Simulation summary

r2SCAN ΔSCF gives Ge on Zr's site next to Nb on Zr's site in monoclinic ZrO2 in P21/c (charge -1, atom: O with 1 Nb at 1.95 Å and 2 Zr at 2.16 to 2.25 Å, 1.9 Å from the defect) (remark: such values missed their lab check) an O 1s XPS chemical shift vs. the equivalent site in the defect-free crystal of -0.21 eV, an O 1s binding energy minus its site-averaged value in the defect-free lattice of 0.01 eV, an O 1s BE shift due to initial-state effects, relative to the same lattice site in the pristine bulk of 0.04 eV and a core-hole screening component of the oxygen 1s XPS chemical shift vs. the same crystallographic site in the defect-free crystal of -0.25 eV.